Computed values

According to r2SCAN+D3(BJ), Zn2BeMgS4 (P3m1, no. 156) has a volume of 18.7 Å³ per atom.
At the MS0 level, Sn2Ca3SrO8 (Pm, no. 6) shows a volume of 13.7 Å³ per atom.
At the PET-MAD-S 1.6+D3(BJ) (machine-learned potential) level, CaCs2H2F2 (I4/mmm, no. 139) (under 2 GPa) shows a volume of 20.7 Å³ per atom.
According to SOGGA, AlGa7N5As3 (P3m1, no. 156) (biaxially strained by -1.5% in the (0001) plane) has a volume of 14.5 Å³ per atom.
At the PBEsol level, Ta2NbVN4 (Pmm2) shows a volume of 10.1 Å³ per atom.
At the r2SCAN level, Fe2MgO3 (Immm, no. 71) shows a volume of 9.6 Å³ per atom.
At the r2SCAN level, W2RhNi (Pmm2) shows a volume of 13.9 Å³ per atom.
According to optB86b-vdW, ZnHf5 (P-62m, no. 189) has a volume of 20.6 Å³ per atom.
At the r2SCAN+SOC level, VNb2TaN4 (Pmm2, no. 25) shows a volume of 10.3 Å³ per atom.
At the r2SCAN level, PdTaGe2 (P4/nmm, no. 129) shows a volume of 16.0 Å³ per atom.
At the LDA level, Pb4CGe3 (Amm2, no. 38) shows a volume of 28.9 Å³ per atom.
According to r2SCAN, GaAl6P4As3 (R3m, no. 160) has a volume of 21.5 Å³ per atom.
According to SevenNet-l3i5 (machine-learned potential), AlGa2PAs2 (I-4m2) (+1% uniaxial strain along [100]) has a volume of 22.7 Å³ per atom.
According to PET-OMat-S (machine-learned potential), ZnPdZrHf (P4mm, no. 99) has a volume of 18.5 Å³ per atom.
At the PBEsol level, Ti6Nb3Ni2Pd (Cmmm) (remark: doubtful: it relaxed to a cell whose proportions differ from the given one's by over 8%) shows a volume of 15.3 Å³ per atom.
According to CAM-B3LYP, Hg2MgS3 (P3m1, no. 156) has a volume of 25.0 Å³ per atom.